Task: estimate the r2SCAN meta-GGA result for titanium ruthenium germanide (Ti8Ru13Ge7) in P-1, #2.
Answer: magnetization M 0.00 Bohr magnetons per atom

Q: What does r2SCAN meta-GGA give for CaMg2Pd9 in R-3?
A: The magnetization M is 0.00 Bohr magnetons per atom.

Q: What does r2SCAN meta-GGA give for intermetallic Ta5FeRu6 in Immm, #71?
A: The magnetization M is 0.00 Bohr magnetons per atom.

Q: What does r2SCAN meta-GGA give for barium calcium thorium phosphide (BaCaTh10P12) in P6_3/mmc, #194?
A: The magnetization M is 0.00 Bohr magnetons per atom.

Task: estimate the r2SCAN meta-GGA result for Na12V4O15(O2) in Pm, #6.
Answer: magnetization M 0.00 Bohr magnetons per atom

Task: estimate the r2SCAN meta-GGA result for CuNi40IrTe32 in Pm (remark: the magnetic order is undecided).
Answer: magnetization M 0.00 Bohr magnetons per atom

Q: What does r2SCAN meta-GGA give for palladium gallium antimonide (Pd2GaSb) in P2_1/c, #14?
A: The magnetization M is 0.00 Bohr magnetons per atom.

Q: What does r2SCAN+rVV10 give for lithium bismuth sulfide (Li7BiS2) in I4/mmm, #139?
A: The magnetization M is 0.00 Bohr magnetons per atom.

Task: estimate the r2SCAN+rVV10 result for niobium oxide (Nb2O5) in Pmmn, #59.
Answer: magnetization M 0.00 Bohr magnetons per atom

Task: estimate the r2SCAN meta-GGA result for zirconium ruthenium antimonide (Zr2RuSb2) in R3m, #160.
Answer: magnetization M 0.00 Bohr magnetons per atom

Task: estimate the r2SCAN meta-GGA result for CaSc8In22TcS48 in R3, #146 (remark: the magnetic order is undecided).
Answer: magnetization M 0.04 Bohr magnetons per atom

Q: What does r2SCAN meta-GGA give for Cr2O2(TeO3) in P-1, #2?
A: The magnetization M is 0.00 Bohr magnetons per atom.